DFT results

crystal; symmetry; system; method; remark; result
gaseous AlMeBr2; -; name: dibromo(methyl)aluminium; ωB97M-V without VV10//ωB97X-D3(BJ); -; molecular dipole moment 1.92 D
otherwise H-terminated Si(111); -; band of the Si-H stretch of SiH bonded to three Si (3 modes per cell) at the reacting site after the step SiH2Cl2(g) → SiHCl2* + H* (at two neighbouring top atoms (bare Si and bare Si)), slab model with a cell area of 1.2 nm²; PBEsol; "not checked against measurements; the product may have lower forms"; absolute IR intensity A per cell (E-field perpendicular to the surface) 16 km/mol
pentatitanium trisilicide (Ti5Si3); P6_3/mcm; Cu-on-Si substitution (Cu_Si), element-rich limits at μi = μi(pure element) or where a vacancy formation energy reaches zero, other compounds neglected; r²SCAN; not checked against measurements; "dissolution energy of Cu from bulk Cu (Ti-rich) 0.04 eV; dissolution energy of Cu from bulk Cu (Si-rich) 2.21 eV"
the Σ35 (513)[11-2] symmetric tilt grain boundary in rock-salt TiN; -; -; PBEsol; not checked against measurements; work of separation of the interface 3.00 J m⁻²
a-In–Ga–Zn–O with cation ratio In:Ga:Zn = 10:1:1; -; "O atom (bonded to 3 In and 1 Zn; 2.68 Å from the defect) at interstitial H (charge -1; as a hydroxyl; nearest metals In at 2.5 Å, In at 2.8 Å, In at 2.8 Å, Ga at 2.8 Å and Zn at 2.9 Å)"; HSE06 on r²SCAN geometries; "such values missed their lab check; a learned potential made the glass; it may ionize in a larger cell; metals trap two of the electrons, and in HSE06 such forms are almost never as stable as charge +1; includes a lasting rearrangement of the glass"; ¹⁷O QCC (C_Q) 2.41 MHz
amorphous SiO2 with 4.1 OH/nm²; -; "reaction O-[C2H6ClSi]* + Ru(EtCp)2 → O-Ru(EtCp)* + [C2H6ClSi]EtCp (Ru(EtCp)2 = bis(ethylcyclopentadienyl)ruthenium) at a full inhibitor layer of dichlorodimethylsilane (bound by SiMe2Cl2 + H* → SiC2H6Cl* + HCl; 2.8 per nm²), less one molecule per cell,, 1.45 nm² periodic slab model"; rev-vdW-DF2//r²SCAN+rVV10; "not checked against measurements; from a constrained structure, not a true saddle; one patch of a glass that a learned potential made; the slab has a lower form"; "transition-state energy relative to the separated reactants 2.13 eV; Ea from the adsorbed state 2.88 eV"
molybdenum thermal ALD on Mo(110), precursor Mo(CH2CHCH2)4, second reactant O3, third reactant H2; -; doses: 10 Pa for 2 s then 100 Pa for 10 s then 100 Pa for 10 s, with 5 s purges; a mean-field microkinetic model on rev-vdW-DF2 (worse than guessing on published processes); "this model missed its lab check; the precursor already loosens a ligand as it lands; the model has no sink for the precursor's carbon, so any that stays limits growth; saturation is unsure, as dense layers rebuild the surface; self-limited growth"; net Mo GPC at 400 °C 1.2 atoms/nm²
low-density a-InGaZnO4 (ρ = 5.53 g/cm³); -; "O atom (of a hydroxyl; neighbours Ga at 1.98 Å (which has 5 O), Zn at 2.04 Å (5 O), Ga at 2.26 Å (5 O); H at 0.967 Å; 0.97 Å from the defect) at interstitial H (charge +1; as a hydroxyl; nearest metals Zn at 2.4 Å, Ga at 2.6 Å, Ga at 2.6 Å, In at 3.1 Å and Zn at 3.2 Å)"; r²SCAN ΔSCF; "a learned potential made the glass; without the cell's charged background, about 0.2 eV higher per unit of positive charge"; O 1s chemical shift in binding energy, referenced to the average of all O sites in the defect-free film 1.79 eV